Computed values

[PBEsol] tetragonal AlPtTiLi (space group P4/nmm): volume = 14.8 Å³/atom
[PBEsol] orthorhombic Ir8FeMnTa6 (space group Immm): volume = 14.9 Å³/atom
[r2SCAN] orthorhombic PdNiTi2 (space group Cmmm): volume = 14.3 Å³/atom
[PBEsol] orthorhombic Nb2TaB4 (space group Immm): volume = 10.2 Å³/atom